Lu-Y-Bi compound LuYBi2 in C2/m by HSE06 → theoretical band gap 0.00 eV
Nb-Cr compound Nb5Cr in P4/mmm by WC → theoretical band gap 0.00 eV
Ag2SiS3 in Cc by HSE06 → theoretical band gap 2.48 eV
hexagonal Mn3Ge, ε_[0001] = -1.5%, uniaxial by HSE06 → theoretical band gap 0.00 eV; vs experiment: unstrained Mn3Ge (phase not stated): band gap = 0 eV (a metal, no gap)
chalcopyrite CuInS2 in I-42d, +3% biaxial strain in the (001) plane, other dimensions held by N12-SX → theoretical band gap 1.19 eV; vs experiment: unstrained CuInS2 (chalcopyrite, I-42d): band gap = 1.53 eV
C15 Cr2Hf by LDA → theoretical band gap 0.00 eV
NaICl6 in R-3 by r2SCAN → theoretical band gap 2.76 eV
NiCu3Ag2 in P-3m1, -1% uniaxial strain along [0001] by HSE06 → theoretical band gap 0.00 eV
LiAgAl2S4 (lithium silver aluminum sulfide) in I-4 by HSE06 → theoretical band gap 3.94 eV
SrGeN2 in I-42d by HSE06 → theoretical band gap 3.99 eV
K2PbI4 (potassium lead iodide) in C2/m by r2SCAN+rVV10 → theoretical band gap 2.86 eV
Ti-In-Al compound Ti2InAl3 in Cmmm by PBEsol → theoretical band gap 0.00 eV
MoFeCoSi in F-43m by PBEsol → theoretical band gap 0.00 eV
MgO in F-43m by GW (G₀W₀@r2SCAN) → theoretical band gap 6.12 eV; vs experiment: MgO (rock-salt, Fm-3m): band gap = 7.8 eV (approximate)
Mg4Rb2KCsP4 in I4mm, +1% equibiaxial strain in (100) by r2SCAN → theoretical band gap 1.97 eV
Ga3InPAs3 in P3m1 by HSE06 → theoretical band gap 0.79 eV